hexagonal Laves phase MgIr2; r²SCAN; E_f -0.32 eV atom⁻¹
VAgZn2 (space group No. 123); r²SCAN; net magnetic moment μ 0.00 μB/atom
Pd2SnS3 (space group No. 164); r²SCAN; net magnetic moment μ 0.10 μB/atom
BiZnO2I (space group No. 11); r²SCAN; r2SCAN band gap without spin-orbit coupling 2.96 eV
ScCu2Ga (space group No. 194); r²SCAN; scandium 3d density of states at the Fermi energy per eV per scandium atom 1.04; copper 3d density of states at the Fermi energy per eV per copper atom 0.14; gallium 4s density of states at the Fermi energy per eV per gallium atom 0.019; gallium 4p density of states at the Fermi energy per eV per gallium atom 0.52
Ca5Ag4Ge (space group No. 123); r²SCAN; principal component of the electric field gradient at the germanium site -6.90 ×10²¹ V/m²; Ge-site field-gradient asymmetry parameter 0.00; magnitude of CQ(Ge) 32.7 MHz; highest Ge NQR frequency 5.45 MHz
Na2Pb2O3 (space group No. 12); r²SCAN+rVV10; hole mass parallel to the c-axis 0.65 mₑ; hole eff. mass (b direction) 2.8 mₑ; hole effective mass perpendicular to the bc plane 29 mₑ
Cs5AuBi2 (space group R-3m); r²SCAN+rVV10; number of electrons in occupied 6p states per Bi atom 4.5; normalized first moment of the occupied Bi 6p projected density of states about the VBM -0.86 eV